{"formula": "P-4m2 AlInAs2(100) [zincblende (110)] on C2/m As2Te3(201)", "xc": "r²SCAN+rVV10", "work of separation [J/m²]": 0.392, "shortest distance across [Å]": 2.59, "interface dipole [eV]": 0.190}
{"formula": "Ta2C (0001)/Mg (0001) junction, fit 2", "xc": "r²SCAN+rVV10", "work of separation [J/m²]": 3.05, "shortest distance across [Å]": 2.97, "contact potential [eV]": 1.17}
{"formula": "Cu(001) on Sr-ended SrHfO3(010) (orthorhombic perovskite structure)", "xc": "r²SCAN+rVV10", "remark": "this method failed a lab check: a work of adhesion's change between two substrates", "work of separation [J/m²]": 0.950, "work of adhesion (at most twice the metal's surface energy) [J/m²]": 0.945, "contact angle [degrees]": 122}
{"formula": "R-3m Sb(0001) on Pnna BiTaO4(010)", "xc": "r²SCAN+rVV10", "remark": "this method failed a lab check: work of separation", "work of separation [J/m²]": 0.251}
{"formula": "Pb2ZrTiO6 (110) [perovskite (100)]/Sr3Sn2O7 (100) junction", "xc": "r²SCAN+rVV10", "work of separation [J/m²]": 2.82, "shortest distance across [Å]": 1.94, "interface dipole [eV]": 1.42}
{"formula": "Al (110)/Na2Se (110) junction, fit 3", "xc": "r²SCAN+rVV10", "remark": "this method failed a lab check: work of separation", "work of separation [J/m²]": 0.650}
{"formula": "B (10-11)/Y2Si2O7 (010) junction", "xc": "r²SCAN+rVV10", "work of separation [J/m²]": 2.42, "shortest distance across [Å]": 1.44, "interface dipole [eV]": 2.91}
{"formula": "Cu (110)/CoGe (100) junction", "xc": "r²SCAN+rVV10", "work of separation [J/m²]": 3.63, "shortest distance across [Å]": 2.50, "contact potential [eV]": -0.165}
{"formula": "Ge (100)/LiCoO2 (10-14) junction", "xc": "r²SCAN+rVV10", "work of separation [J/m²]": 1.33, "shortest distance across [Å]": 1.91, "interface dipole [eV]": 0.473}
{"formula": "Sn (101)/V8N (100) junction", "xc": "r²SCAN+rVV10", "work of separation [J/m²]": 3.15, "shortest distance across [Å]": 2.64, "contact potential [eV]": -0.493}
{"formula": "Co2MnGa (100)/CuAu3 (100) junction, fit 2", "xc": "r²SCAN+rVV10", "work of separation [J/m²]": 4.24, "shortest distance across [Å]": 2.57, "contact potential [eV]": -0.584}
{"formula": "Ta3N5 (001)/SnO2 (100) junction", "xc": "r²SCAN+rVV10", "work of separation [J/m²]": 1.03, "shortest distance across [Å]": 2.08, "interface dipole [eV]": -0.931}